First-principles data

Q: What does r²SCAN give for Ho₂AlSi₂ (No. 71) (remark: 4f moments left out)?
A: The total magnetic moment per atom is 0.0 μB/atom.

Q: What does r²SCAN give for Sc₆AsSe₃ (No. 11)?
A: The total magnetic moment per atom is 0.0 μB/atom.

Q: What does r²SCAN give for Gd2HgS4 (I-42d)?
A: The total magnetic moment per atom is 0.0 μB/atom.

Q: What does OFR2 give for Pd₄S (No. 114)?
A: The total magnetic moment per atom is 0.0 μB/atom.

Task: estimate the r2SCAN+rVV10 result for CuMnInSe₃ (No. 20).
Answer: total magnetic moment per atom 0.0 μB/atom

Q: What does r²SCAN give for NaVO2F2 (P21)?
A: The total magnetic moment per atom is 0.0 μB/atom.

Task: estimate the r²SCAN result for SrBrCl (No. 216).
Answer: total magnetic moment per atom 0.0 μB/atom

Q: What does r²SCAN give for Cu₂GaTe₃ (No. 9)?
A: The total magnetic moment per atom is 0.0 μB/atom.

Task: estimate the r²SCAN result for Ag₁₃In₂ (No. 2).
Answer: total magnetic moment per atom 0.0 μB/atom

Task: estimate the r2SCAN+rVV10 result for Ag₂GaTe₃ (No. 9).
Answer: total magnetic moment per atom 0.0 μB/atom

Task: estimate the HSEsol result for HgCdOSe (No. 29).
Answer: total magnetic moment per atom 0.0 μB/atom

Q: What does r²SCAN give for Ir4Zn3Si (I4/mmm)?
A: The total magnetic moment per atom is 0.0 μB/atom.

Q: What does r2SCAN+D4 give for Zr3TaSe8 (P-3m1)?
A: The total magnetic moment per atom is 0.0 μB/atom.

Q: What does HSE06+D3 give for defect chalcopyrite ZnGa₂Te₄?
A: The total magnetic moment per atom is 0.0 μB/atom.

Q: What does r2SCAN+rVV10 give for Zr3TiN4 (R-3m)?
A: The total magnetic moment per atom is 0.0 μB/atom.

Q: What does r²SCAN give for LaO(O₂) (No. 63) (remark: the magnetic order is undecided)?
A: The total magnetic moment per atom is 0.0 μB/atom.

Task: estimate the r2SCAN+U result for Fe3Si2O8 (P21/c).
Answer: total magnetic moment per atom 0.0 μB/atom

Task: estimate the HSE06 result for Li₂CaO₂ (No. 164).
Answer: total magnetic moment per atom 0.0 μB/atom

Task: estimate the r²SCAN result for Ca₃PtN (No. 62).
Answer: total magnetic moment per atom 0.0 μB/atom

Task: estimate the r²SCAN result for Li₃ReN₃ (No. 14).
Answer: total magnetic moment per atom 0.0 μB/atom

Q: What does r²SCAN give for Co3Ga2 (R-3m)?
A: The total magnetic moment per atom is 0.0 μB/atom.

Task: estimate the r²SCAN result for Co6Al5Ge (Cmmm).
Answer: total magnetic moment per atom 0.0 μB/atom

Q: What does r²SCAN give for Sc₁₂Co₆In (No. 204)?
A: The total magnetic moment per atom is 0.0 μB/atom.

Q: What does r²SCAN give for SrRh6B4 (P6/mmm)?
A: The total magnetic moment per atom is 0.0 μB/atom.

Task: estimate the r²SCAN result for LiMg₃Zn (No. 160).
Answer: total magnetic moment per atom 0.0 μB/atom

Task: estimate the rev-vdW-DF2 result for Cs₂AuZn (No. 160).
Answer: total magnetic moment per atom 0.0 μB/atom

Q: What does r2SCAN+rVV10 give for KPt₆TlB₂ (No. 191)?
A: The total magnetic moment per atom is 0.0 μB/atom.

Task: estimate the r²SCAN result for Na₂SiP₂ (No. 72).
Answer: total magnetic moment per atom 0.0 μB/atom

Q: What does r²SCAN give for La₁₁LuY₁₂O₂₄(O₂)₁₂ (No. 8)?
A: The total magnetic moment per atom is 0.0 μB/atom.

Task: estimate the r²SCAN result for Sc2Zr3N4 (P-3m1).
Answer: total magnetic moment per atom 0.0 μB/atom

Q: What does r²SCAN give for ZnGa₂SiAs₄ (No. 121)?
A: The total magnetic moment per atom is 0.0 μB/atom.

Task: estimate the r²SCAN result for Na₃GaS₃ (No. 14).
Answer: total magnetic moment per atom 0.0 μB/atom